DFT (LDA) run on tetragonal AsCr4P (space group P4/nmm, no. 129), superlattice, 2/2 stacking (remark: not the ground state) finished: net magnetization = 1.05 Bohr magnetons per atom